DFT results

BaSr3Sn4O8 in P1 by SevenNet-l3i5+D3(BJ) (machine-learned potential) (remark: doubtful: the cell and its end members may not have kept one structure) -> mixing energy relative to BaSnO2 and SrSnO2 in the P21/c structure 5.904 meV atom⁻¹